HSE06 hybrid DFT gives a C2 Nb4 Sn1 Zn1(11-20) slab (P-6m2, no. 187) (4.8 Å thick layer) a work function of 3.92 eV.